Computed values

PBEsol gives CoCuNi [P-3m1, #164] a density of 9.41 g/cm³, an energy above competing phases of 23 meV/atom and a states at Fermi level of 0.88 per eV per atom. r2SCAN gives In2WN2 [P63/mmc] a density of 9.54 g/cm³, a cohesive energy of 4.75 eV/atom and a states at Fermi level of 0.26 per eV per atom. r2SCAN predicts that Mn3MoN4 [P-43m, #215] has a density of 5.37 g/cm³, an energy above competing phases of 29 meV/atom and a cohesive energy of 4.90 eV/atom. r2SCAN+rVV10 predicts that Ga2NiSb3 [P3m1, #156] has a density of 6.40 g/cm³, an energy above competing phases of 60 meV/atom, a cohesive energy of 3.40 eV/atom and a states at Fermi level of 0.20 per eV per atom. r2SCAN+U gives Cr5La5O14 [Pmc21, #26] a density of 6.67 g/cm³ and an energy above competing phases of 49 meV/atom. r2SCAN+rVV10 predicts that CsPbSe4V [P21/c, #14] has a density of 5.19 g/cm³, an energy above competing phases of 2 meV/atom and a cohesive energy of 3.73 eV/atom. r2SCAN predicts that Fe3Sn4V3 [R3m, #160] has a density of 7.78 g/cm³, an energy above competing phases of 126 meV/atom, a cohesive energy of 4.08 eV/atom and a states at Fermi level of 0.67 per eV per atom. r2SCAN predicts that Sc6Ir2B [P-62m] has a density of 6.60 g/cm³, an energy above competing phases of 227 meV/atom, a cohesive energy of 5.50 eV/atom and a states at Fermi level of 0.74 per eV per atom. r2SCAN+rVV10 predicts that Mg3TeO6 (magnesium orthotellurate) [R3, #146] has a density of 4.69 g/cm³, an energy above competing phases of 6 meV/atom and a cohesive energy of 4.89 eV/atom. In experiments on Mg3TeO6 (R-3), the density is 4.45 g/cm³ (single crystal, X-ray density, X-ray diffraction). r2SCAN+U gives FeO5ScZn2 [P63/mmc, #194] a density of 4.96 g/cm³ and an energy above competing phases of 29 meV/atom. r2SCAN gives Ag2Cu3O6 [P-1, #2] a density of 6.30 g/cm³, an energy above competing phases of 42 meV/atom, a cohesive energy of 3.61 eV/atom and a states at Fermi level of 0.48 per eV per atom. r2SCAN+rVV10 gives AsLa4O2 [Pnma, #62] a density of 7.00 g/cm³, an energy above competing phases of 117 meV/atom, a cohesive energy of 5.86 eV/atom and a states at Fermi level of 0.40 per eV per atom. r2SCAN predicts that Ga2O3Si [P63/mmc, #194] (no spin) has a density of 3.45 g/cm³ and a cohesive energy of 5.07 eV/atom. r2SCAN gives GePt2Ti [Imm2, #44] a density of 12.50 g/cm³, an energy above competing phases of 118 meV/atom, a cohesive energy of 5.73 eV/atom and a states at Fermi level of 0.48 per eV per atom. r2SCAN predicts that Ni4Pd6Te [P4/mmm, #123] has a density of 10.25 g/cm³, a cohesive energy of 4.15 eV/atom and a states at Fermi level of 1.051 per eV per atom. r2SCAN+rVV10 predicts that InRhRuSb4 [P21/c, #14] has a density of 8.19 g/cm³, an energy above competing phases of 59 meV/atom and a cohesive energy of 4.07 eV/atom. r2SCAN+rVV10 predicts that GdBi3O6 [Ia-3] has a density of 8.82 g/cm³, an energy above competing phases of 106 meV/atom and a cohesive energy of 4.77 eV/atom. r2SCAN+rVV10 gives BBi (boron bismuthide) [P-1, #2] a density of 8.60 g/cm³, an energy above competing phases of 150 meV/atom, a cohesive energy of 4.27 eV/atom and a states at Fermi level of 0.21 per eV per atom. r2SCAN predicts that SrCe5Ni3 [P21/m] has a density of 7.23 g/cm³, an energy above competing phases of 75 meV/atom, a cohesive energy of 4.14 eV/atom and a states at Fermi level of 0.34 per eV per atom. r2SCAN predicts that Li7O3 [P-3m1, #164] has a density of 1.73 g/cm³, an energy above competing phases of 12 meV/atom, a cohesive energy of 3.73 eV/atom and a states at Fermi level of 0.05 per eV per atom. r2SCAN+rVV10 predicts that NbCO4 [C2/m] has a density of 3.07 g/cm³, an energy above competing phases of 86 meV/atom and a cohesive energy of 6.46 eV/atom. r2SCAN gives BeP2S6 [I-42d, #122] a density of 2.31 g/cm³, an energy above competing phases of 11 meV/atom and a cohesive energy of 3.58 eV/atom. r2SCAN+U gives Fe5Ga3O12 [Cm, #8] a density of 5.18 g/cm³ and an energy above competing phases of 32 meV/atom. r2SCAN+rVV10 gives Mg3P2Se2Sn [Pmc21, #26] a density of 3.37 g/cm³, an energy above competing phases of 17 meV/atom and a cohesive energy of 3.60 eV/atom. r2SCAN gives CuO5Zr2 [Cmmm, #65] a density of 4.68 g/cm³, an energy above competing phases of 103 meV/atom and a cohesive energy of 6.58 eV/atom. r2SCAN+rVV10 predicts that HgO3Re [Pn-3, #201] has a density of 10.43 g/cm³, an energy above competing phases of 251 meV/atom, a cohesive energy of 4.63 eV/atom and a states at Fermi level of 0.51 per eV per atom. r2SCAN+rVV10 gives AgInO(AsO4) [C2/m] a density of 5.35 g/cm³, an energy above competing phases of 116 meV/atom and a cohesive energy of 4.07 eV/atom. r2SCAN+U gives O4Ti2V [P1, #1] a density of 4.69 g/cm³ and an energy above competing phases of 49 meV/atom. r2SCAN+rVV10 gives GeHfO6Zn2 [R3, #146] a density of 7.62 g/cm³, an energy above competing phases of 81 meV/atom and a cohesive energy of 5.47 eV/atom. r2SCAN gives IrNiY [Imma, #74] a density of 11.46 g/cm³, a cohesive energy of 5.97 eV/atom and a states at Fermi level of 0.803 per eV per atom. r2SCAN gives CaLa2Se6Zr [Pnnm, #58] a density of 5.57 g/cm³, an energy above competing phases of 33 meV/atom and a cohesive energy of 5.18 eV/atom. r2SCAN predicts that CuLaSiTi [Cmcm, #63] (no spin) has a density of 5.67 g/cm³, a cohesive energy of 4.82 eV/atom and a states at Fermi level of 0.738 per eV per atom.